Simulation summary

[DFT (PBEsol)] HfZrTi₂O₈ (P2, no. 3): volume = 12.7 A^3/atom